DFT results

Calculations on rhombohedral Sn$_{2}$LaTaO$_{6}$ (R$\bar{3}$) with SevenNet-0 (machine-learned potential) yield an average volume per atom of 15.9 Å³ per atom.